First-principles data

crystal; symmetry; system; theory; remark; result
dichromium carbide (Cr2C); #166; -; AM05; -; average DOS within approximately ±0.4 eV of the Fermi level 0.896 states/eV per atom
PdRh2Mg6(10-10); #164; 7.8 Å slab; DFT-PBEsol; -; average DOS within approximately ±0.2 eV of the Fermi level 0.411 states/eV per atom
TaSn3S6Se2; Pm; sheet, 1 layer; DFT-r2SCAN; doubtful: it includes the strain energy of another functional's geometry; ΔHf -0.6 eV per atom
Pd3TeS2; #155; -; DFT (LDA); doubtful: it includes the strain energy of another functional's geometry; mixing energy relative to PdTe and PdS in the P63/mmc structure 45.29 meV atom⁻¹
AgCd2InSe4; I-42m; -; DFT-r2SCAN; -; "cell parameter a 6.151 Å; unit-cell parameter c 12.04 Å"
Ta3AsP2; P-6m2; (11-20) surface, 9.9 Å film; mBEEF; -; electron work function 4.4 eV
As3Se2; #166; substitutional lead on the arsenic site (Pb_{As}) (3-fold site), sublattice concentration 1/21; r2SCAN+rVV10; -; average DOS within approximately ±0.4 eV of the Fermi level 0.292 states/eV per atom
InRh4Se8(001); #216; 15.8 Å slab; DFT-r2SCAN; -; E_surf 0.4 J/m2
SrZnBiH; P3m1; (11-20) surface, 13.5 Å film; DFT (LDA); -; calculated energy band gap 1.1 eV
CuIrCa4(001); #15; 5.3 Å slab; DFT-HSE06; doubtful; average DOS within approximately ±0.2 eV of the Fermi level 0.469 states/eV per atom
Fe6BGe2; #189; -; DFT-r2SCAN; -; "average DOS within approximately ±0.4 eV of the Fermi level 0.452 states/eV per atom; spin polarization near the Fermi level -62.24 %; largest on-site spin moment 2.550 Bohr magnetons"
β-TaNO; P21/c; -; vdW-DF-C09; doubtful: it includes the strain energy of another functional's geometry; ΔHf -2.3 eV per atom
ZnNi4Sc5(110); #123; 6.7 Å slab; DFT-PBEsol; -; E_surf 1.5 J/m2
Pt12ScMg3; #123; neutral antisite magnesium on the platinum sublattice (Mg_{Pt}) (site 5 of 5), relative to the pure elements, supercell of 32 atoms; DFT-PBEsol; -; E_f -1.0 eV
ZrFe2SrO6(010); #31; 11.0 Å slab; DFT-PBEsol; not the ground state; electron work function 3.9 eV
SC16 GaAs; Pa-3; Mg substituting for Ga, 1 in 16; DFT-HSE06; doubtful: it includes the strain energy of another functional's geometry; ΔE_sub 0.1 eV
MoTaAs2(10-10); #164; 11.5 Å slab; r2SCAN+SOC; -; E_surf 1.4 J/m2
GaIrY(001); #62; 11.5 Å slab; HSE03; -; electron work function 3.0 eV
BiFePb2O6(010); #12; 8.5 Å slab; DFT-HSE06; not the ground state; electron affinity χ 4.6 eV
ordered CuIn0.5Al0.5SSe(100); #5; 8.3 Å slab; DFT-r2SCAN; -; E_surf 1.0 J/m2
ZnLiNaSe2; #12; -; r2SCAN+D3(BJ)-ATM; -; mean atomic volume 22 A^3/atom
TiRu3Al2; P4/mmm; (110) surface, 8.5 Å film; DFT-PBEsol; -; electron work function 4.7 eV
ordered Hf0.5Ti1.5NbC3; #12; -; DFT-HSE06; -; average DOS within approximately ±0.4 eV of the Fermi level 0.216 states/eV per atom
ordered In0.25Ga0.75Te0.75Se0.25; #156; substitutional mercury on the gallium site (Hg_{Ga}) (site 1 of 3), sublattice concentration 1/12; r2SCAN+D3(BJ); doubtful: the moment doesn't fit the electron count, so bands are partly filled on this k-mesh; "total magnetic moment per cell 0.556 Bohr magnetons; largest on-site spin moment 0.029 Bohr magnetons"